Calculated properties

crystal; case; theory; remark; distance from Sr to its nearest neighbor [Å]
extra Sr atom in phosphosilicate glass with one P to eight Si; charge 0, mean over cells' lowest sites; DFT-r2SCAN; "this method missed its lab check; the glass is a bond-switching model"; 2.31